First-principles data

With B2GP-PLYP-D3(BJ)//ωB97X-D3(BJ), we obtain for SnI⁻ formation by electron attachment to gas-phase SnClI with loss of a neutral chlorine atom (remark: not checked against measurements) a thermochemical threshold at 0 K of 2.36 eV. Calculations on an unsupported 2.28-nm-thick nanosheet with (001) faces, made of TaP (I4_1md) (Ta-terminated upper face, dissimilar lower face, 16 atomic layers) with PBEsol on rescaled r²SCAN geometries (remark: not checked against measurements) yield a per-atom excess energy E_exc vs. bulk (0 K) of 0.234 eV atom⁻¹ and a surface excess energy based on nominal area at 0 K of 2.75 J/m2. With hybrid DFT (HSE06), we obtain for an O vacancy with added 2 H near the interface of amorphous HfO2 on amorphous In2O3 (1.0 Å into the amorphous HfO2 from interface 1) (remark: one site in one model) a total spin magnetization in charge state +2 of 0.00 μ_B. Calculations on interstitial Mo in diamond cubic Si (Fd-3m) (charge +1, spin 1/2, about C3v symmetry, nucleus: Si with 4 Si at 2.36 to 2.37 Å, 5.93 Å from the atom with the most spin, mean of 3 alike) with hybrid DFT (HSE06) (remark: sensitive to the k-mesh; the isotropic part lacks core polarization) yield a ²⁹Si HFC A_xx (principal value of smallest magnitude) of -5.29 MHz, a ²⁹Si principal hyperfine coupling constant (intermediate in magnitude) of -5.34 MHz and a ²⁹Si A-tensor eigenvalue of greatest magnitude of -8.42 MHz. With r²SCAN+rVV10, we obtain for the reaction N-H* + GaMe3 → N-GaMe2* + CH4 (first ligand exchange) on AlN(10-10), with one NH2 on each top Al and one H on each top N (0.93 nm² cell) a ΔZPE (adsorbed reactants → transition state) of -0.14 eV, a ZPE correction to the TS energy (relative to separated reactants) of -0.07 eV, a ΔZPE_ads (pre-reaction state) of 0.07 eV and a ΔZPVE from isolated reactants to isolated products of -0.02 eV. Calculations on an O atom (bonded to 1 In, 1 Ga and 1 Zn; 2.93 Å from the defect) at an O vacancy holding two H (charge +2; as one H on metal and a hydroxyl; the missing O was bonded to 1 In, 2 Ga and 1 Zn; nearest metals Ga at 1.7 Å, Ga at 2.2 Å, In at 2.4 Å, Zn at 2.5 Å and Zn at 3.6 Å) in In-Ga-Zn oxide (amorphous, 1:2:1 metal atomic ratio) with HSE06 on r²SCAN geometries (remark: such values missed their lab check; a learned potential made the glass) yield a ¹⁷O quadrupole coupling C_Q (eQV_zz/h) of 4.97 MHz. Calculations on a C atom (in C4H12NSi; bonded to N and 3 C) of the adsorbed product of the step O-H* + SiH2(NHtBu)2 → O-SiH2(NHtBu)* + tBuNH2 on hydroxylated α-Al2O3(0001) (15.3 bridging OH/nm²) (areal coverage of 0.73 per square nanometer) with PBEsol ΔSCF on r²SCAN+rVV10 geometries (remark: not checked against measurements; the product may have lower forms) yield a core-level C 1s binding-energy shift (relative to C bonded to N and 3 C in gaseous SiH2(NHtBu)2) of -0.73 eV. Calculations on an O atom (bonded to 3 In and 1 Zn; to 3 In without the defect; 3.01 Å from the defect) at an O vacancy holding one H (charge -1; as H on metal; the missing O was bonded to 1 In and 2 Ga; nearest metals Ga at 1.9 Å, In at 2.0 Å, Ga at 2.7 Å, Zn at 3.1 Å and Zn at 3.3 Å) in In-Ga-Zn oxide (amorphous, 2:1:1 metal atomic ratio) with HSE06 on r²SCAN geometries (remark: such values missed their lab check; a learned potential made the glass; it may ionize in a larger cell; metals trap two of the electrons, and in HSE06 such forms are almost never as stable as charge +1) yield a ¹⁷O quadrupole coupling C_Q (eQV_zz/h) of 2.65 MHz.